Computed values

Compound & Symmetry & Case & Theory & Remark & Result \\
\hline
trisilylamine adsorbed on Ru(0001), with a quarter layer of O in hcp hollows (2×2) & - & intact molecule, surface coverage 0.99 nm^-2 & vdW-DF2 & not checked against measurements; at best metastable, as a reacted form is lower in r2SCAN+rVV10 & binding energy to the surface (negative if bound) -0.90 eV \\
zincblende gallium(III) arsenide & F$\bar{4}$3m & hydrogen interstitial, lowest-energy state along the hop path & GGA-PBEsol & the same calculation in r2SCAN missed its lab check & V$_{rel}$ (q = +1, E$_{F}$ = VBM) 13.3 Å3; V$_{rel}$ (q = +1, E$_{F}$ = CBM) 30.4 Å3 \\
bare Pt(111) & - & Ru atom (in C5H5Ru; bonded to 5 C, and to 4 Pt of the surface) of the adsorbed product of the step RuCp2 → Ru(C5H5)* + C5H5*, coverage 0.94 per nm² & RPBE ΔSCF on r2SCAN+rVV10 geometries & its lab check passed, but had no case like this; the program warned about the relaxation's electronic state; its calibration, in a metal, may not carry over; the product may have lower forms; less sure for a transition metal in a compound & BE(Ru 3d5/2) relative to the Fermi edge with single-line experimental calibration 279.67 eV \\
bare TiN(100) surface & - & reaction RuO4 → RuO3* + O* at a full inhibitor layer of butanethiol (bound by BuSH → C4H9S* + ½ H2; 5.6 per nm²), surface cell area 1.78 nm² & rev-vdW-DF2//r2SCAN+rVV10 & not checked against measurements; a surface atom is drawn up, over an unknown barrier; other bonds change too; the inhibitors move aside, over an unknown barrier; the reference layer relaxed to a lower form & ΔE, separated reactants → adsorbed products -3.49 eV \\
Al(CH3CH(CH2)CH3)2(hfac) adsorbed on Al-terminated θ-CuAl2(001) & - & hfac: hexafluoroacetylacetonate & detailed balance with unit sticking on r2SCAN+rVV10//rev-vdW-DF2 & the same calculation in rev-vdW-DF2 missed its lab check on binding energies & log₁₀ of the desorption rate coefficient in s⁻¹ at 200 °C -8.7; log₁₀ of the desorption rate coefficient in s⁻¹ at 300 °C -3.6; log₁₀ of the desorption rate coefficient in s⁻¹ at 400 °C -0.1 \\
B19 MoRh & Pmma & r2SCAN-optimized geometry with lattice parameters b < a < c & LAK & the lattice has imaginary phonons at 295 K in one or more functionals & a-axis ρ₀λ figure of merit in the constant-mean-free-path approximation 6.79 ×10⁻¹⁶ Ω m²; resistivity–mean free path product for transport along b, constant-λ approximation 5.21 ×10⁻¹⁶ Ω m²; ρλ along the c axis at constant λ 7.18 ×10⁻¹⁶ Ω m²; ρλ product (constant mean free path, from the direction-averaged conductivity) 6.27 ×10⁻¹⁶ Ω m² \\
InGaZnO$_{4}$ in a low-density amorphous state at 4.75 g/cm³ & - & Ga atom (bonded to 4 O at 1.81 to 1.91 Å) (the higher in coupling of 2 such), no defects, quench #1 & r2SCAN with semicore states & such values missed their lab check; a learned potential made the glass & ⁷¹Ga quadrupolar coupling constant C_Q -19.1 MHz \\
freestanding β-phase ZrNCl monolayer with one N atom replaced by C & - & - & HSE & such sites, shapes and spins missed their lab check & total magnetic moment (spin only) in charge state +2 1 μB; nearest-neighbour C–N distance in charge state +2 1.41 angstrom; Bader net charge on carbon in charge state +2 -0.73 e; total magnetic moment (spin only) in charge state +1 0.0 μB; nearest-neighbour C–N distance in charge state +1 1.56 angstrom; Bader net charge on carbon in charge state +1 -1.18 e \\
bilayer of WSSe (S-W-Se from the bottom) sliding from AbA BcB to AbA CaC stacking & - & bottom-up stacking notation, uppercase anions & r2SCAN+rVV10 & - & lattice parameter fixed to that of the isolated monolayer 3.237 angstrom \\
β-Si$_{3}$N$_{4}$(0001) with Cl and NH coverages of 6.0 and 6.0 nm⁻² & - & etch step (*N)2(*NH)SiCl + HF(g) → (*N)2(*NH)SiF + HCl(g) (HF replacing Cl), cell area 1.50 nm² & rev-vdW-DF2//r2SCAN+rVV10 & not checked against measurements & reactant adsorption energy (negative if bound) -0.17 eV; ΣE(isolated products) − ΣE(isolated reactants) -0.54 eV; energy of reaction from infinitely separated reactants to surface-bound products prior to desorption -0.74 eV; energy required to desorb the volatile reaction product 0.20 eV \\
gas-phase fragmentation of the Te(CF$_{3}$)Cl⁻ anion to TeCl⁻ and neutral CF$_{3}$ & - & - & ωB97M-V//ωB97X-D3(BJ) & not checked against measurements & ΔE$_{diss}$(0 K) 1.83 eV \\
a 6-atom Pt cluster on monolayer h-BN & - & lowest form found, unreacted with the surface & GGA-PBEsol & the same calculation in r2SCAN+rVV10 missed its lab check; a cluster changed between flat and heaped in this method; the flat form isn't level & −E$_{form}$ per atom of the adsorbed cluster, relative to isolated adatoms (positive = stable) 2.03 eV; reaction energy for cluster(N) → cluster(N−1) + isolated adatom, all adsorbed 3.22 eV; ΔE per atom relative to bulk metal 2.28 eV; energy required to break up into separate 4- and 2-atom clusters on the surface 4.15 eV; energy required to break up into separate 3- and 3-atom clusters on the surface 3.84 eV \\